We ran PET-MAD-S 1.6 (machine-learned potential) on Nb2Rh (space group I4/mcm) and found that its ΔHf is -0.27 eV per atom.